First-principles data

Crystal & Space group & Method & Result \\
\hline
IrFe₃Si₄ & R3, rhombohedral & DFT (r2SCAN) & principal EFG component Vzz at the Fe site -2.43 ×10²¹ V/m²; EFG asymmetry parameter η at the Fe site 0.49 \\
Au₄Y₃La & R3̄m, rhombohedral & DFT (r2SCAN) & principal EFG component Vzz at the La site -1.76 ×10²¹ V/m²; EFG asymmetry parameter η at the La site 0.00; La quadrupolar coupling constant CQ (absolute value) 8.74 MHz; highest La NQR frequency 1.87 MHz \\
GaAuS₂ & Pc, monoclinic & DFT (r2SCAN) & principal EFG component Vzz at the Ga site -6.32 ×10²¹ V/m²; EFG asymmetry parameter η at the Ga site 0.58; Ga quadrupolar coupling constant CQ (absolute value) 26.1 MHz; highest Ga NQR frequency 13.8 MHz \\
Ni₅GeP & P4/mmm, tetragonal & DFT (r2SCAN) & principal EFG component Vzz at the Ge site -0.61 ×10²¹ V/m²; EFG asymmetry parameter η at the Ge site 0.00; Ge quadrupolar coupling constant CQ (absolute value) 2.88 MHz; highest Ge NQR frequency 0.479 MHz; principal EFG component Vzz at the P site 1.84 ×10²¹ V/m²; EFG asymmetry parameter η at the P site 0.00 \\
RuTl₃O₇ & Pbam, orthorhombic & DFT (r2SCAN) & principal EFG component Vzz at the Ru site 8.47 ×10²¹ V/m²; EFG asymmetry parameter η at the Ru site 0.17; Ru quadrupolar coupling constant CQ (absolute value) 94.2 MHz; highest Ru NQR frequency 28.1 MHz \\
Pt₂RhTi & P4/mmm, tetragonal & DFT (r2SCAN) & principal EFG component Vzz at the Ti site 0.14 ×10²¹ V/m²; EFG asymmetry parameter η at the Ti site 0.00; Ti quadrupolar coupling constant CQ (absolute value) 0.837 MHz; highest Ti NQR frequency 0.179 MHz; principal EFG component Vzz at the Rh site -3.07 ×10²¹ V/m²; EFG asymmetry parameter η at the Rh site 0.00 \\
CuCa₂O₂Cl & R3̄m, rhombohedral & DFT (r2SCAN) & principal EFG component Vzz at the Cl site 1.81 ×10²¹ V/m²; EFG asymmetry parameter η at the Cl site 0.00; Cl quadrupolar coupling constant CQ (absolute value) 3.58 MHz; highest Cl NQR frequency 1.79 MHz \\
AlZrMg₁₄ & Amm2, orthorhombic & DFT (r2SCAN) & principal EFG component Vzz at the Zr site 2.70 ×10²¹ V/m²; EFG asymmetry parameter η at the Zr site 0.41; Zr quadrupolar coupling constant CQ (absolute value) 11.5 MHz; highest Zr NQR frequency 3.35 MHz; principal EFG component Vzz at the Al site -2.88 ×10²¹ V/m²; EFG asymmetry parameter η at the Al site 0.05 \\
W₃Gd₂O₁₂ & Pbcn, orthorhombic & DFT (r2SCAN) & principal EFG component Vzz at the Gd site 4.34 ×10²¹ V/m²; EFG asymmetry parameter η at the Gd site 0.27; Gd quadrupolar coupling constant CQ (absolute value) 133 MHz; highest Gd NQR frequency 67.5 MHz \\
Ti2Nb3Cu2 & C2/m & DFT (r2SCAN) & principal EFG component Vzz at the Ti site -0.21 ×10²¹ V/m²; EFG asymmetry parameter η at the Ti site 0.39; Ti quadrupolar coupling constant CQ (absolute value) 1.24 MHz; highest Ti NQR frequency 0.262 MHz; principal EFG component Vzz at the Cu site -1.81 ×10²¹ V/m²; EFG asymmetry parameter η at the Cu site 0.95 \\
GaHg₂CuSe₄ & I4̄, tetragonal & r2SCAN+rVV10 & principal EFG component Vzz at the Cu site -0.64 ×10²¹ V/m²; EFG asymmetry parameter η at the Cu site 0.00; Cu quadrupolar coupling constant CQ (absolute value) 3.38 MHz; highest Cu NQR frequency 1.69 MHz; principal EFG component Vzz at the Ga site -0.60 ×10²¹ V/m²; EFG asymmetry parameter η at the Ga site 0.00 \\
InBa₂AsO & P2₁/m, monoclinic & r2SCAN+rVV10 & principal EFG component Vzz at the In site -11.1 ×10²¹ V/m²; EFG asymmetry parameter η at the In site 0.44; In quadrupolar coupling constant CQ (absolute value) 207 MHz; highest In NQR frequency 34.0 MHz; principal EFG component Vzz at the As site -11.0 ×10²¹ V/m²; EFG asymmetry parameter η at the As site 0.48 \\
PaLi₂Se₃ & Immm, orthorhombic & r2SCAN+rVV10 & principal EFG component Vzz at the Li site 0.013 ×10²¹ V/m²; EFG asymmetry parameter η at the Li site 0.44; Li quadrupolar coupling constant CQ (absolute value) 0.013 MHz; highest Li NQR frequency 0.007 MHz \\
LiGe2MoO6 & C2/c & r2SCAN+U & principal EFG component Vzz at the Li site -0.20 ×10²¹ V/m²; EFG asymmetry parameter η at the Li site 0.41; Li quadrupolar coupling constant CQ (absolute value) 0.197 MHz; highest Li NQR frequency 0.101 MHz; principal EFG component Vzz at the Ge site -7.94 ×10²¹ V/m²; EFG asymmetry parameter η at the Ge site 0.19 \\
Ca8MgPd2 & C2/m & DFT (r2SCAN) & principal EFG component Vzz at the Mg site -0.79 ×10²¹ V/m²; EFG asymmetry parameter η at the Mg site 0.01; Mg quadrupolar coupling constant CQ (absolute value) 3.82 MHz; highest Mg NQR frequency 1.15 MHz; principal EFG component Vzz at the Pd site -2.30 ×10²¹ V/m²; EFG asymmetry parameter η at the Pd site 0.38 \\
SrIr3Cu2 & P6/mmm & DFT (r2SCAN) & principal EFG component Vzz at the Sr site 0.38 ×10²¹ V/m²; EFG asymmetry parameter η at the Sr site 0.00; Sr quadrupolar coupling constant CQ (absolute value) 2.79 MHz; highest Sr NQR frequency 0.464 MHz; principal EFG component Vzz at the Cu site -4.47 ×10²¹ V/m²; EFG asymmetry parameter η at the Cu site 0.00 \\
Mn₅VNb₂B₂ & P4/mbm, tetragonal & DFT (r2SCAN) & principal EFG component Vzz at the Nb site 2.96 ×10²¹ V/m²; EFG asymmetry parameter η at the Nb site 0.98; Nb quadrupolar coupling constant CQ (absolute value) 22.9 MHz; highest Nb NQR frequency 3.50 MHz; principal EFG component Vzz at the V site -1.55 ×10²¹ V/m²; EFG asymmetry parameter η at the V site 0.00 \\
RbAgThCl6 & P-31c & r2SCAN+rVV10 & principal EFG component Vzz at the Th site -5.22 ×10²¹ V/m²; EFG asymmetry parameter η at the Th site 0.00; Th quadrupolar coupling constant CQ (absolute value) 392 MHz; highest Th NQR frequency 118 MHz; principal EFG component Vzz at the Cl site -3.42 ×10²¹ V/m²; EFG asymmetry parameter η at the Cl site 0.13 \\
LaRuPtGa2 & P4/nmm & DFT (r2SCAN) & principal EFG component Vzz at the La site -2.09 ×10²¹ V/m²; EFG asymmetry parameter η at the La site 0.00; La quadrupolar coupling constant CQ (absolute value) 10.4 MHz; highest La NQR frequency 2.24 MHz; principal EFG component Vzz at the Ru site 16.1 ×10²¹ V/m²; EFG asymmetry parameter η at the Ru site 0.00 \\
Bi₂Sc₂K₂S & I4/mmm, tetragonal & r2SCAN+rVV10 & principal EFG component Vzz at the K site -0.78 ×10²¹ V/m²; EFG asymmetry parameter η at the K site 0.00; K quadrupolar coupling constant CQ (absolute value) 1.13 MHz; highest K NQR frequency 0.566 MHz; principal EFG component Vzz at the Sc site -4.19 ×10²¹ V/m²; EFG asymmetry parameter η at the Sc site 0.76 \\
AuY₂Ge & Amm2, orthorhombic & DFT (r2SCAN) & principal EFG component Vzz at the Ge site -5.46 ×10²¹ V/m²; EFG asymmetry parameter η at the Ge site 0.18; Ge quadrupolar coupling constant CQ (absolute value) 25.9 MHz; highest Ge NQR frequency 4.30 MHz \\
Rh₆MgY₅ & Immm, orthorhombic & DFT (r2SCAN) & principal EFG component Vzz at the Mg site 0.20 ×10²¹ V/m²; EFG asymmetry parameter η at the Mg site 0.13; Mg quadrupolar coupling constant CQ (absolute value) 0.975 MHz; highest Mg NQR frequency 0.291 MHz \\
Y2MgRu & P4/mmm & DFT (r2SCAN) & principal EFG component Vzz at the Ru site 3.80 ×10²¹ V/m²; EFG asymmetry parameter η at the Ru site 0.00; Ru quadrupolar coupling constant CQ (absolute value) 42.3 MHz; highest Ru NQR frequency 12.7 MHz \\
Zn₃AuPt₂Y₃ & P6̄2m, hexagonal & DFT (r2SCAN) & principal EFG component Vzz at the Y site 2.88 ×10²¹ V/m²; EFG asymmetry parameter η at the Y site 0.74; principal EFG component Vzz at the Zn site -0.73 ×10²¹ V/m²; EFG asymmetry parameter η at the Zn site 0.89; Zn quadrupolar coupling constant CQ (absolute value) 2.17 MHz; highest Zn NQR frequency 0.584 MHz \\
AlCo₂Nd₂ & Immm, orthorhombic & DFT (r2SCAN) & principal EFG component Vzz at the Co site -3.29 ×10²¹ V/m²; EFG asymmetry parameter η at the Co site 0.50; Co quadrupolar coupling constant CQ (absolute value) 33.4 MHz; highest Co NQR frequency 6.98 MHz; principal EFG component Vzz at the Al site 2.03 ×10²¹ V/m²; EFG asymmetry parameter η at the Al site 0.60 \\
LiCsO & Cmce, orthorhombic & r2SCAN+rVV10 & principal EFG component Vzz at the Cs site -1.60 ×10²¹ V/m²; EFG asymmetry parameter η at the Cs site 0.72; Cs quadrupolar coupling constant CQ (absolute value) 0.133 MHz; highest Cs NQR frequency 0.027 MHz; principal EFG component Vzz at the Li site 0.56 ×10²¹ V/m²; EFG asymmetry parameter η at the Li site 0.20 \\
RbAgMnCl5 & C2/c & r2SCAN+U+rVV10 & principal EFG component Vzz at the Rb site 2.64 ×10²¹ V/m²; EFG asymmetry parameter η at the Rb site 0.34; Rb quadrupolar coupling constant CQ (absolute value) 8.51 MHz; highest Rb NQR frequency 4.34 MHz; principal EFG component Vzz at the Ag site -6.21 ×10²¹ V/m²; EFG asymmetry parameter η at the Ag site 0.81 \\
W₆VNb & P4/mmm, tetragonal & DFT (r2SCAN) & principal EFG component Vzz at the Nb site 0.82 ×10²¹ V/m²; EFG asymmetry parameter η at the Nb site 0.00; Nb quadrupolar coupling constant CQ (absolute value) 6.31 MHz; highest Nb NQR frequency 1.05 MHz; principal EFG component Vzz at the V site -0.39 ×10²¹ V/m²; EFG asymmetry parameter η at the V site 0.00 \\
Fe₂SmBaO₅ & P4/mmm, tetragonal & r2SCAN+U & principal EFG component Vzz at the Ba site 8.46 ×10²¹ V/m²; EFG asymmetry parameter η at the Ba site 0.00; Ba quadrupolar coupling constant CQ (absolute value) 48.3 MHz; highest Ba NQR frequency 24.1 MHz; principal EFG component Vzz at the Fe site -1.06 ×10²¹ V/m²; EFG asymmetry parameter η at the Fe site 0.00 \\
CdTaBF₁₀ & P2₁/c, monoclinic & DFT (r2SCAN) & principal EFG component Vzz at the B site 0.082 ×10²¹ V/m²; EFG asymmetry parameter η at the B site 0.65; B quadrupolar coupling constant CQ (absolute value) 0.081 MHz; highest B NQR frequency 0.043 MHz \\
Mo₄ZrNa₄O₁₆ & I4₁/a, tetragonal & DFT (r2SCAN) & principal EFG component Vzz at the Na site 1.25 ×10²¹ V/m²; EFG asymmetry parameter η at the Na site 0.48; Na quadrupolar coupling constant CQ (absolute value) 3.13 MHz; highest Na NQR frequency 1.63 MHz; principal EFG component Vzz at the Zr site -4.08 ×10²¹ V/m²; EFG asymmetry parameter η at the Zr site 0.00 \\
Ga₃PdSr₂Ge₄ & P4̄m2, tetragonal & DFT (r2SCAN) & principal EFG component Vzz at the Sr site -1.60 ×10²¹ V/m²; EFG asymmetry parameter η at the Sr site 0.86; Sr quadrupolar coupling constant CQ (absolute value) 11.8 MHz; highest Sr NQR frequency 1.85 MHz; principal EFG component Vzz at the Pd site -3.30 ×10²¹ V/m²; EFG asymmetry parameter η at the Pd site 0.00 \\